First-principles data

r2SCAN predicts that TiRh6Ga (P4/mmm) has a mean Bader charge (Ti) of 1.57 e, a mean Bader charge (Rh) of -0.38 e and a mean Bader charge (Ga) of 0.68 e.

r2SCAN gives orthorhombic Ca4RhSn8 (Pmm2) a mean Bader charge (Ca) of 1.35 e, a mean Bader charge (Rh) of -1.14 e and a mean Bader charge (Sn) of -0.53 e.

r2SCAN+U predicts that orthorhombic BiCrO4 (Fddd) has a mean Bader charge (Bi) of 2.15 e, a mean Bader charge (Cr) of 2.09 e and a mean Bader charge (O) of -1.06 e.

r2SCAN gives monoclinic Ba2PtAmO6 (C2/m) a mean Bader charge (Ba) of 1.59 e, a mean Bader charge (Pt) of 1.63 e, a mean Bader charge (Am) of 2.28 e and a mean Bader charge (O) of -1.18 e.

r2SCAN+rVV10 gives triclinic C10H8ClN3O2 (P-1) a mean Bader charge (C) of 0.33 e, a mean Bader charge (H) of 0.13 e, a mean Bader charge (O) of -1.02 e, a mean Bader charge (N) of -0.69 e and a mean Bader charge (Cl) of -0.25 e.

r2SCAN gives monoclinic Ag5Al4 (C2/m) a mean Bader charge (Ag) of -0.63 e and a mean Bader charge (Al) of 0.79 e.

r2SCAN+U gives orthorhombic KNiPO4 (Pna21) a mean Bader charge (K) of 0.88 e, a mean Bader charge (Ni) of 1.38 e, a mean Bader charge (P) of 3.86 e and a mean Bader charge (O) of -1.53 e.

r2SCAN+rVV10 gives orthorhombic BaAg2ScSe4 (I222) a mean Bader charge (Ag) of 0.32 e, a mean Bader charge (Ba) of 1.47 e, a mean Bader charge (Sc) of 1.76 e and a mean Bader charge (Se) of -0.97 e.

r2SCAN+rVV10 gives triclinic CaPO3F·2H2O (P-1) a mean Bader charge (Ca) of 1.67 e, a mean Bader charge (H) of 0.63 e, a mean Bader charge (P) of 3.88 e, a mean Bader charge (O) of -1.44 e and a mean Bader charge (F) of -0.86 e.

r2SCAN+rVV10 predicts that rhombohedral CaSn2N2 (R-3m) has a mean Bader charge (Ca) of 1.45 e, a mean Bader charge (Sn) of 0.99 e and a mean Bader charge (N) of -1.71 e.

r2SCAN predicts that orthorhombic CaAg3Al5 (Cmcm) has a mean Bader charge (Ca) of 1.45 e, a mean Bader charge (Ag) of -1.99 e and a mean Bader charge (Al) of 0.90 e.

r2SCAN predicts that monoclinic MgPd4Sb (C2/m) has a mean Bader charge (Mg) of 1.62 e, a mean Bader charge (Pd) of -0.49 e and a mean Bader charge (Sb) of 0.35 e.